formula & symmetry & functional & result \\
\hline
Cu(CO)(HSO4) & P21/c & r2SCAN+rVV10 & minimum hydrogen–oxygen bond distance d$_{min}$ 1.00 angstrom; minimum carbon–oxygen bond distance d$_{min}$ 1.14 angstrom; minimum sulfur–oxygen bond distance d$_{min}$ 1.46 angstrom; minimum copper–carbon bond distance d$_{min}$ 1.76 angstrom \\
C$_{16}$H$_{15}$ClN$_2$O$_2$S & P-1, triclinic & r2SCAN+rVV10 & minimum carbon–chlorine bond distance d$_{min}$ 1.73 angstrom; minimum carbon–sulfur bond distance d$_{min}$ 1.74 angstrom \\
Ga$_{12}$Sc$_3$Ti & P4/mmm, tetragonal & DFT (r2SCAN) & shortest Ga–Ga bond length 2.80 angstrom; minimum titanium–gallium bond distance d$_{min}$ 2.80 angstrom; minimum scandium–gallium bond distance d$_{min}$ 2.86 angstrom \\
BiCo$_3$La$_3$ & P2$_1$/m, monoclinic & DFT (r2SCAN) & shortest Co–Co bond length 2.24 angstrom; minimum lanthanum–cobalt bond distance d$_{min}$ 2.78 angstrom; minimum lanthanum–bismuth bond distance d$_{min}$ 3.44 angstrom \\
CsBrF$_4$ (cesium tetrafluoridobromate(III)) & Immm, orthorhombic & DFT (r2SCAN) & minimum bromine–fluorine bond distance d$_{min}$ 1.91 angstrom; minimum cesium–fluorine bond distance d$_{min}$ 3.00 angstrom \\
AuSeY$_2$ & Cmcm, orthorhombic & DFT (r2SCAN) & minimum yttrium–selenium bond distance d$_{min}$ 2.91 angstrom; minimum yttrium–gold bond distance d$_{min}$ 2.95 angstrom \\
AgCuF$_8$Tl$_2$ & P-1, triclinic & r2SCAN+U & minimum copper–fluorine bond distance d$_{min}$ 1.87 angstrom; minimum thallium–fluorine bond distance d$_{min}$ 2.25 angstrom; minimum silver–fluorine bond distance d$_{min}$ 2.27 angstrom \\
Ag$_3$Ba$_2$Bi$_4$Pd & P-4m2, tetragonal & r2SCAN+rVV10 & minimum silver–bismuth bond distance d$_{min}$ 2.79 angstrom; minimum palladium–bismuth bond distance d$_{min}$ 2.84 angstrom; minimum barium–palladium bond distance d$_{min}$ 3.68 angstrom \\
AgFS & P-1, triclinic & DFT (r2SCAN) & shortest S–S bond length 1.94 angstrom; minimum silver–fluorine bond distance d$_{min}$ 2.22 angstrom \\
Hf$_3$N$_8$NbSc$_4$ & R-3m, rhombohedral & DFT (r2SCAN) & minimum hafnium–nitrogen bond distance d$_{min}$ 2.23 angstrom; minimum niobium–nitrogen bond distance d$_{min}$ 2.25 angstrom; minimum scandium–nitrogen bond distance d$_{min}$ 2.25 angstrom \\
C$_2$Hf$_4$NZn & R-3m, rhombohedral & DFT (r2SCAN) & minimum hafnium–carbon bond distance d$_{min}$ 2.27 angstrom; minimum hafnium–nitrogen bond distance d$_{min}$ 2.32 angstrom; minimum hafnium–zinc bond distance d$_{min}$ 2.86 angstrom \\
Mg$_2$Ni$_3$Sb & R-3m, rhombohedral & DFT (r2SCAN) & minimum nickel–antimony bond distance d$_{min}$ 2.47 angstrom; shortest Mg–Mg bond length 2.89 angstrom \\